Calculated properties

Calculations on cleavage along a (0001) plane doped with Cr at Co sites in Co (P63/mmc, No. 194) (Γ_Cr = 4.78 nm⁻² (1 per 4 primitive 2D cells), cell charge q = 0, cleaved between atomic planes spaced by 1.98 Å) with r2SCAN+rVV10 on rescaled PBEsol geometries (remark: not checked against measurements) yield a change in the rigid work of separation per Cr atom (from the pure crystal's) of -0.16 eV, a peak traction (in rigid separation, estimated at PBEsol's peak opening) of 34.5 GPa and a relative change in the peak traction (from the pure crystal's, estimated at PBEsol's peak opening) of -6.3 %.

Calculations on a surface Ti atom (bonded to 8 Si, and to Cl of the adsorbate; 0.1 Å above the adsorbate-free surface's top heavy atom; one of 2 alike) beside reacted PCl3 (split into P (on Si and Ti) and 3 × Cl (on Ti)) on bare, unpassivated (001) surface of the C54 polymorph of TiSi2 (coverage = 0.64/nm2) with RPBE ΔSCF on r2SCAN+rVV10 geometries (remark: its lab check passed, but had no case like this; the thin slab distorts; the surface is metastable, as it has a lower form; its calibration, in a metal, may not carry over; other products may be lower) yield a core-level Ti 2p3/2 binding energy (from the Fermi level, calibrated to one measured line) of 454.20 eV.

Calculations on the band of the symmetric C-H stretch of CH3 bonded to O (2 modes per cell) at the reacting site after the step N-H* + Si(nPr)(OMe)3 → N-Si(nPr)(OMe)2* + MeOH on β-Si3N4(0001) covered with NH2 (6.0 nm⁻²) and NH (6.0 nm⁻²) (supercell cross-section 1.5 nm²) with PBEsol (remark: not checked against measurements; the product may have lower forms; rough, from few k-points) yield an infrared intensity (per cell, summed over both in-plane directions) of 110 km/mol.

With PBE0-D3(BJ)//ωB97X-D3(BJ), we obtain for the reactant complex of the gas-phase protolysis Ti(N(CH3)2)2Cl2 + HCOOH → Ti(N(CH3)2)(HCOO)Cl2 + HN(CH3)2 (calculated as a singlet) (remark: not checked against measurements) an enthalpy at 298 K relative to the separated reactants of -39.2 kJ/mol.

With r2SCAN with half a core hole, we obtain for an O atom (neighbours Ga at 1.83 Å (which has 4 O), Ga at 1.92 Å (4 O), Ga at 1.96 Å (5 O), Zn at 2.39 Å (5 O); 3.71 Å from the defect) at an O vacancy (charge +2; the missing O was bonded to 3 Ga; nearest metals Ga at 1.9 Å, Ga at 2.6 Å, Ga at 2.8 Å, Ga at 3.0 Å and Ga at 3.0 Å) in amorphous Ga-Zn-O with Ga:Zn = 5:1 (1 eV smearing, energy calibration from the experimental ZnO peak position) (remark: such values missed their lab check; a learned potential made the glass; includes a lasting rearrangement of the glass) an onset of the O K-edge absorption (where the cross-section reaches 0.25 Mb) of 532.93 eV, a centroid of the O K-edge absorption (over 528 to 548 eV) of 539.25 eV, a peak energy of the O K-edge absorption (1st of 3 peaks) of 538.2 eV, a peak energy of the O K-edge absorption (2nd of 3 peaks) of 542.7 eV and a peak energy of the O K-edge absorption (3rd of 3 peaks) of 545.1 eV.

With HSE06, we obtain for P on Si's site next to interstitial H in alpha-quartz SiO2 (P3221) (net spin 1 μB at charge -1 and 0 μB at charge -2, in a metastable form at charge -2) (remark: one charge is never the lowest (negative U); a lower electronic state was found; the pair isn't bound at some charges; one vibration describes it poorly; such barriers missed their lab check, and real ones can be far lower) a classical capture barrier from the configuration-coordinate curves (electron capture at charge -1) of 0.53 eV and a Marcus capture barrier (electron capture at charge -1) of 0.40 eV.

With r2SCAN+rVV10, we obtain for GeH4/wz-ZnO(10-10) (clean) (coverage 0.75 per nm², reacted: split into GeH3 (on O) and H (on Zn), 1 Ge-H bond opened) (remark: not checked against measurements; other products may be lower) a reactive adsorption energy from the gas (negative if exothermic) of -0.98 eV.

Calculations on a Zn atom (bonded to 4 O; 2.40 Å from the defect) at interstitial H (charge -1; as a hydroxyl; nearest metals Zn at 2.4 Å, Zn at 2.4 Å, Zn at 2.5 Å, Zn at 2.6 Å and Zn at 2.6 Å) in amorphous In-Zn-O with In:Zn = 1:5 with HSE06 on r2SCAN geometries (remark: such values missed their lab check; a learned potential made the glass; it may ionize in a larger cell; metals trap two of the electrons, and in HSE06 such forms are almost never as stable as charge +1; includes a lasting rearrangement of the glass) yield a quadrupole coupling C_Q of ⁶⁷Zn of 13.6 MHz.

Calculations on one impact of a neutral 25 eV Ar atom on bare MgO(100) surface (incident along the normal, on a line that passes 1.09 Å from O at the top and 1.11 Å from Mg at the top, slab at 0 K, at the moment of the greatest force on the projectile) with r2SCAN molecular dynamics (remark: the total energy wasn't well conserved; one trajectory, not a mean) yield a kinetic energy of the projectile of 9.36 eV.

Calculations on a Pca2_1 HfO2 (010) slab in vacuum (6 cation layers) (polar axis c, 2×1 cell, bare, doped with 1 Si for Hf per 53 Å² cell, dopants in the second cation layer at the face with the higher vacuum level before doping) with PBEsol on r2SCAN+rVV10 geometries (remark: not checked against measurements) yield a solution energy (taking up α-cristobalite and giving off monoclinic HfO2) of 0.426 eV per Si and a change on doping in the vacuum-level step (face with the higher vacuum level before doping minus face with the lower vacuum level before doping) of -0.25 eV.

With harmonic transition-state theory on r2SCAN+rVV10//rev-vdW-DF2, we obtain for Al(iPr-amd)(C2H5)2* → Al(C2H5)2* + iPr-amd* over Al-terminated NiAl(100) (iPr-amd: N,N'-diisopropylacetamidinate) (remark: the same calculation in rev-vdW-DF2 missed its lab check on barriers) a log10 of the backward rate constant in s⁻¹ (300 °C, per site at unit coverages) of 0.5 and a log10 of the reaction probability per collision from the gas (300 °C) of 0.0.

With rev-vdW-DF2, we obtain for SiCl4(ad) → SiCl3(ad) + Cl(ad) on Ni/Si-terminated NiSi(111) precovered with PF3 at 2.6 × 10¹⁴ cm⁻² (cell cross-section 1.16 nm^2) a Si-Cl distance in the transition state (breaking bond) of 2.11 Å, a magnitude of the transition state's imaginary frequency (rigid slab) of 102 cm-1, a net Bader charge on the adsorbate in the transition state of -0.19 e and a zero-point correction to the forward barrier of -0.02 eV.

With RPBE//rev-vdW-DF2, we obtain for the reaction TiCpCl3* + SiCl3* → TiCpCl2* + SiCl4* on Si/Ti-terminated Ti5Si3(0001) (remark: this method puts whole depositions too far uphill; the program warned about an electronic state; an adsorbate's ring lies on the surface, and has nearly left its metal) a reaction energy (each species adsorbed separately) of 0.42 eV.

Calculations on perovskite SrHfO3 with 2 K for Sr and 1 O vacancy in 8 formula units (lowest arrangement found, stress-free, space group Pm) with LDA (remark: not checked against measurements) yield a theoretical band gap of 2.81 eV.

With rev-vdW-DF2, we obtain for the band of the bend of GeH bonded to Ge and two Si (mixed with the wag of AsH2 bonded to Ge; 2 modes per cell) at the reacting site after the step AsH3(g) → AsH2* + H* (at two bonded surface atoms (bare Ge and bare Ge)) on H/Si(110) (H-capped everywhere but the reacting site) (supercell cross-section 1.3 nm²) (remark: the product may have lower forms) a harmonic wavenumber (intensity-weighted mean) of 557 cm-1.

With DD-PBE0 on HSE06 geometries, we obtain for Ga-site Mg next to N-site P in wurtzite GaN (charge 0, spin 1/2, about C3v symmetry, nucleus: Mg with 3 N at 1.99 Å and 1 P at 2.49 Å, part of the defect, 2.49 Å from the atom with the most spin) a quadrupole coupling eQVzz/h of ²⁵Mg of 22.6 MHz and a net spin on the atom (in its Voronoi cell) of 0.052 electrons.

Calculations on an O atom (bonded to 3 Ga; 2.86 Å from the defect) at an O vacancy holding one H (charge +1; as H on metal; the missing O was bonded to 3 Ga; nearest metals Ga at 1.8 Å, Ga at 1.9 Å, Ga at 2.2 Å, Ga at 3.6 Å and Ga at 3.8 Å) in amorphous In-Ga-O with In:Ga = 1:5 with r²SCAN (remark: not checked against measurements; a learned potential made the glass; without the cell's charged background, about 0.2 eV higher per unit of positive charge; with the core hole its sign may differ) yield an initial-state O 1s binding-energy shift (relative to its element's mean in the defect-free film) of 0.58 eV and an initial-state O 1s binding-energy shift (relative to the same atom without the defect) of -0.10 eV.

Calculations on a neutral Zn atom on Ga's site in clean GaAs(001)-c(4×4)β, strained by +3.0% in its plane (periodic surface cell, 1.35 nm²) with rev-vdW-DF2//r2SCAN+rVV10 (remark: r2SCAN+rVV10 missed its lab check; a carrier lies partly on the slab's underside; may include the trapping of the dopant's carrier) yield a segregation energy from the ninth atomic layer to the third atomic layer (negative if favourable) of -0.18 eV, a segregation energy from the ninth atomic layer to the fifth atomic layer (negative if favourable) of -0.06 eV and a segregation energy from the ninth atomic layer to the seventh atomic layer (negative if favourable) of -0.02 eV.

Calculations on GaSb:S (F-43m, N_S = 5.5×10²⁰ cm⁻³, 3.12% of Sb sites) (periodic impurity array (q = 0), undoped r2SCAN+rVV10 latt. params., w/o SOC) with r²SCAN (remark: the same calculation in HSE06 missed its lab check) yield a theoretical change in the band gap on doping (between the host-like band edges) of -0.088 eV.

Calculations on the ligand transfer F* + BBr3 → Br* + BFBr2, which hands Br to a top Hf atom (originally bonded to 6 F) on HfF4(100) (1.52 nm² cell) with r2SCAN+rVV10 (remark: not checked against measurements) yield an energy of the most strongly bound state found (relative to the separated reactants) of -1.21 eV and a reaction energy (from the most strongly bound state found to the separated products) of 0.76 eV.

Calculations on V_O + N near the interface of amorphous Al2O3 on single-layer MoS2 (distance from interface 1 into the amorphous Al2O3: 1.5 Å) with r2SCAN+rVV10 (remark: one site in one model; not checked against measurements) yield a binding energy (positive if bound) relative to a free N atom (charge 0 before and after) of 5.99 eV.

Calculations on a free-standing (11-20) nanofilm (thickness 0.21 nm) of Pd-Al compound Pd2Al3 (P-3m1, No. 164) (1 monolayer, 300 K, transport along [0001]) with PBEsol + non-self-consistent spin-orbit coupling on rescaled r2SCAN geometries (remark: not checked against measurements) yield a ballistic conductance per width (Fermi level shifted by -0.2 eV) of 2.96 G₀/nm, a ballistic conductance per width (Fermi level shifted by -0.1 eV) of 3.19 G₀/nm, a ballistic conductance per width (Fermi level shifted by +0.1 eV) of 3.48 G₀/nm and a ballistic conductance per width (Fermi level shifted by +0.2 eV) of 3.55 G₀/nm.

With r²SCAN, we obtain for an O atom (bonded to 3 In; 1.80 Å from the defect) at interstitial H (charge +1; as a hydroxyl; nearest metals In at 2.5 Å, In at 2.5 Å, In at 2.8 Å, In at 3.0 Å and In at 3.1 Å) in amorphous In-Ga-O with In:Ga = 2:1 (remark: not checked against measurements; a learned potential made the glass; without the cell's charged background, about 0.2 eV higher per unit of positive charge; with the core hole its sign may differ) an initial-state O 1s binding-energy shift (relative to its element's mean in the defect-free film) of 0.01 eV and an initial-state O 1s binding-energy shift (relative to the same atom without the defect) of 0.35 eV.

With r2SCAN+rVV10, we obtain for the reaction Si-H + H2S → Si-SH + H2 of one molecule with one Si-H bond in hydrogenated amorphous silicon carbide (SiC:H) with 42% H (modelled as Si40C44H60) (at one 1.48 Å bond picked as typical, with the attacked Si bonded to 1 H, 1 C and 2 Si, and the leaving H to 1 Si, at the transition state) (remark: the glass is a bond-switching model) a Bader charge of the attacked Si of 0.55 e, a Bader charge of the leaving H of -0.05 e, a Bader charge of the molecule's S of -0.41 e and a Bader charge of the transferred H of 0.02 e.

Calculations on an F atom (bonded to W; F-W 1.84 Å; one of 2 alike) of intact adsorbed WF6 on clean W(110) surface (coverage = 0.88/nm2) with r2SCAN ΔSCF on r2SCAN+rVV10 geometries (remark: its lab check passed, but had no case like this; at best metastable, as a reacted form is lower) yield a core-level F 1s binding energy (from the Fermi level, calibrated to one measured line) of 684.71 eV.

Calculations on the reaction MoI4* + Si* → MoI3* + SiI* on Si-terminated Mo3Si(110) precovered with 8.9 Si per nm² (1.35 nm² cell) with harmonic transition-state theory on RPBE//rev-vdW-DF2 (remark: may be too fast, as any rise to the separated fragments isn't counted) yield a log10 of the forward rate constant in s⁻¹ (200 °C, per site at unit coverages) of 7.1, a log10 of the forward rate constant in s⁻¹ (300 °C, per site at unit coverages) of 8.0 and a log10 of the forward rate constant in s⁻¹ (400 °C, per site at unit coverages) of 8.7.

Calculations on an O atom (bonded to 2 In and 1 Ga at 1.83 to 2.21 Å) in amorphous In-Ga oxide (In:Ga = 1:1) (defect-free, quenched sample 8) with HSE06 on r2SCAN geometries (remark: such values missed their lab check; a learned potential made the glass) yield a quadrupole coupling C_Q of ¹⁷O of 4.70 MHz.

Calculations on MoCp(CO)2(NO) adsorbed on Mo(110) precovered with 9.1 CO per nm² (cell cross-section 1.75 nm^2) with optB88-vdW//rev-vdW-DF2 (remark: the same calculation in rev-vdW-DF2 missed its lab check on clean surfaces; an adsorbed state may be short-lived; it may split as it lands) yield a change in adsorption energy from the clean surface (positive if weaker) of 1.01 eV.

Calculations on a dangling bond of Si3≡Si• type near the Si(001)/Al2O3 interface (0.5 Å into the Si from interface 2, the lower (001) face of Si against Al2O3, total charge 0, reaction: Si• + H2 → Si-H + H) with r²SCAN (remark: one path at one site in one model; the same calculation in HSE06 missed its lab check) yield a reaction energy from separated reactants to separated products of 1.18 eV.

Calculations on interstitially incorporated Pt in amorphous Ni60Nb40 (optimized from starting points in the largest free-volume pockets, avg. over sites) with RPBE on r2SCAN geometries (remark: the same calculation in r2SCAN missed its lab check; a learned potential made the glass; single hops understate the barrier to diffusion) yield a barrier of the easiest single hop of 1.36 eV.

Calculations on Cr diffusing by the vacancy mechanism in Ti-Al compound TiAl3 (I4/mmm, No. 139) (Cr substituting for Al together with an Al vacancy as the initial state, whose lowest-energy solute-vacancy complex places Cr on an Ti site) with PBEsol on r2SCAN geometries yield a magnetic moment of Cr (at the transition state) of 2.31 μB.

Calculations on gaseous Ru(allyl)(CO)2 (name: (allyl)dicarbonylruthenium) with CCSD(T)//ωB97X-D3(BJ) (remark: not checked against measurements) yield a vertical ionization energy of 8.45 eV, an adiabatic ionization energy of 7.20 eV, a vertical electron affinity of 1.74 eV, an adiabatic electron affinity of 1.95 eV and an anion vertical detachment energy of 2.08 eV.